Calculations on In2SiSeS2 (space group P-1, triclinic) with r²SCAN+rVV10 yield a root mean square displacement (RMSD) of Se along the crystallographic a axis at 298 K of 0.162 angstrom, a root mean square displacement (RMSD) of Se along the crystallographic b axis at 298 K of 0.163 angstrom, an rms displacement of Se along c at 298 K of 0.167 angstrom, a root mean square displacement (RMSD) of S along the crystallographic a axis at 298 K of 0.170 angstrom, a root mean square displacement (RMSD) of S along the crystallographic b axis at 298 K of 0.157 angstrom and an rms displacement of S along c at 298 K of 0.151 angstrom.
With r²SCAN and HSE06, we obtain for Sr2RhRuO8 (space group P1, triclinic) a peak electromechanical coupling k² of the shear thickness mode of 12.7 %, a maximum effective transverse piezoelectric coefficient e_31,f of 0.99 C/m² and a maximum harvesting FOM (e_31,f)²/(ε_0ε_r) of 11.2 GPa.
With r²SCAN and r²SCAN+rVV10, we obtain for C2H6N4O4PRb (space group Fdd2, orthorhombic) (remark: signs depend on the cell's orientation) an electrooptic constant r42 of 1.51 pm/V, an electrooptic constant r51 of -1.31 pm/V, an electrooptic constant r13 of -1.30 pm/V, an electrooptic constant r23 of 0.71 pm/V and an electrooptic constant r33 of -0.08 pm/V.
With r²SCAN, we obtain for SrRhF6 (space group P-1, triclinic) a mean on-site force constant Φ_ii of Sr of 63 N/m, a mean on-site force constant Φ_ii of Rh of 771 N/m and a mean on-site force constant Φ_ii of F of 145 N/m.
With HSE06 + SOC, we obtain for electrons in InSiTe (space group R-3m, rhombohedral) an absolute Seebeck coefficient S(T = 300 K) at doping level N = 1e+18 cm⁻³ of -355 μV K⁻¹, an absolute Seebeck coefficient S(T = 300 K) at doping level N = 1e+19 cm⁻³ of -170 μV K⁻¹, an absolute Seebeck coefficient S(T = 300 K) at doping level N = 1e+20 cm⁻³ of -92 μV K⁻¹ and an absolute Seebeck coefficient S(T = 300 K) at doping level N = 1e+21 cm⁻³ of -31 μV K⁻¹.
With r²SCAN, we obtain for CuVO3F (space group P-1) a formation enthalpy of -2.1 eV per atom.
Calculations on m-MgB12C2 (temperature: 600 K) with r²SCAN yield an a-axis lattice thermal conductivity of 21 W m-1 K-1, a b-axis lattice thermal conductivity of 16 W m-1 K-1 and a c-axis phonon thermal conductivity k_ph of 20 W m-1 K-1.
Calculations on the O 1s core level of wolframite-type NiMoO4 (space group P2/c, monoclinic) (reference: IrO2, in space group 136) with r²SCAN yield an electron binding energy with the valence band edge E_v taken as zero of 528.59 eV, a core-level shift of -1.41 eV, an initial-state shift of -2.26 eV and a core-level shift due to final-state effects of 0.85 eV.